DFT results

| Crystal | Case | Method | Remark | Perpendicular separation of neighbouring atomic planes across the gap between layers 1 and 2 from the bottom [Å] | Perpendicular separation of neighbouring atomic planes across the gap between layers 2 and 3 from the bottom [Å] | Perpendicular separation of neighbouring atomic planes across the gap between layers 3 and 4 from the bottom [Å] | Perpendicular separation of neighbouring atomic planes across the gap between layers 4 and 5 from the bottom [Å] |
|---|---|---|---|---|---|---|---|
| 5-layer stack of WSe2 in AbA CaC AbA BaB AbA stacking | anion positions in capital letters, lowest atomic plane first | LDA | not checked against measurements | 3.084 | 3.091 | 3.073 | 3.066 |
| AbA CaC AcA CaC AbA polytype of 5-layer WS2 | anion positions in capital letters, lowest atomic plane first | r2SCAN+rVV10 | - | 3.128 | 3.127 | 3.127 | 3.128 |